Task: estimate the DFT (r2SCAN) result for the (311) surface of Co2MnSn (Fm-3m).
Answer: workfunction 4.24 eV

Task: estimate the DFT (r2SCAN) result for a (1 0 1)-oriented surface of δ′-Ti$_2$N (I4$_1$/amd).
Answer: workfunction 2.85 eV

Q: What does DFT (r2SCAN) give for a (1 0 1)-oriented surface of Al1 Fe1 (P4/mmm)?
A: The workfunction is 4.74 eV.

Q: What does DFT (r2SCAN) give for the (110) surface of Ti3Zn2 (I4/mmm)?
A: The workfunction is 3.91 eV.

Q: What does DFT (r2SCAN) give for a (1 1 2)-oriented surface of Co1 Si1 Ta1 (Pnma) (nonmagnetic calculation)?
A: The workfunction is 4.63 eV.

Q: What does DFT (r2SCAN) give for the (103) surface of Ru3PdGa4 (P4/mmm)?
A: The workfunction is 4.66 eV.

Task: estimate the DFT (r2SCAN) result for a (1 1 1)-oriented surface of Ga1 Rh5 Zr2 (P4/mmm).
Answer: workfunction 4.20 eV

Task: estimate the DFT (r2SCAN) result for a (0 4 1)-oriented surface of Ni1 Zn4 Zr1 (Cmcm) (nonmagnetic calculation).
Answer: workfunction 4.32 eV